First-principles data

crystal; space group; observed; method; remark; result
PtEr3; Pnma, no. 62; -; r2SCAN; "4f moments left out; the magnetic order is undecided"; magnetization M 0.11 μB/atom
galena (PbS); Fm-3m; density = 7.61 g/cm³ (298 K); vdW-DF3-opt2; -; mass density 7.52 g/cm3
InN; P42/mnm; "InN (P63mc): cohesive energy = 3.86 eV per atom (heats of formation); InN (hexagonal, P63mc): density = 6.88 g/cm³ (298 K)"; r²SCAN+rVV10; -; "mass density 6.62 g/cm3; energy above the convex hull of competing phases 53 meV/atom; E_coh 3.82 eV/atom"
CrBe11Se12(010) surface; Fdd2, no. 43; -; r2SCAN; -; ionization energy 5.68 eV
Th3Sb2F6; P-62m, no. 189; -; r²SCAN+rVV10; -; mean atomic volume 19.6 A^3/atom
PdSbO4; P2_12_12, no. 18; -; r2SCAN; -; mean atomic volume 11.4 A^3/atom
V2Tl3RbO7; P3m1, no. 156; -; HSE06; -; theoretical band gap Eg 3.28 eV
GaAc3O(110) surface; Pm-3m, no. 221; -; r2SCAN; -; vacuum work function 2.60 eV